{"formula": "cubic AgScSe2", "sg": "Fd-3m, No. 227", "case": "temperature: 300, bands: hse06, carriers: holes, doping: 19", "xc": "phonons at Γ and the response to a field (r2SCAN)", "relative permittivity εr (static, AMSET input)": 28.5, "effective polar optical phonon energy [meV]": 25}